HSE06 gives neutral antisite S on the Si sublattice in Ba2S4Si in Ama2 (28-atom supercell) an average outward breathing displacement of the defect's nearest neighbours of 0.116 Å and a max. displacement of host atoms of 0.546 Å. r²SCAN predicts that a neutral Ni vacancy in GeNiTi in P4/nmm (24-atom supercell) has an average outward breathing displacement of the defect's nearest neighbours of -0.022 Å and a max. displacement of host atoms of 0.100 Å. HSE06 predicts that the (100) surface of TaMnPt2 in I4/mmm (3.9 Å film) (remark: doubtful: it includes the strain energy of another functional's geometry) has a surface energy of 1.96 J/m2. r²SCAN predicts that IrNi4Zn5 (110) in P4/mmm (film thickness 4.1 Å) has a WF of 4.56 eV. PBEsol predicts that Cl4MgTl2 (001) in C2/m (film thickness 15.1 Å) has a surface energy of 0.10 J/m2. vdW-DF3-opt2 predicts that HfIr2Sb2Zr in P-42m has a volume per atom of 21.5 Å³ per atom. r²SCAN predicts that C3Ge2Si7 in Cm has a formation energy per atom of 0.25 eV per atom. PBEsol gives BaCaSr4 in Amm2 a formation energy per atom of 0.01 eV per atom. r²SCAN predicts that the (11-20) surface of WCo in R-3m (5.4 Å film) has an average nearest-neighbor distance of 2.458 Å, a slab thickness d between the centres of the outermost atoms of 3.573 Å and a minimum interatomic distance of 2.405 Å. HSE06+D3(BJ) predicts that a sheet of ZrSnSe4 in Pmn21 (1 layer) (remark: doubtful) has a CBM depth below vacuum of 5.94 eV. HSE06 predicts that Br3CsSr in R3c (remark: doubtful: it includes the strain energy of another functional's geometry) has a formation energy per atom of -2.23 eV per atom. HSE06 predicts that AuClCsF2 (010) in C2/m (film thickness 9.8 Å) has a surface energy of 0.12 J/m2.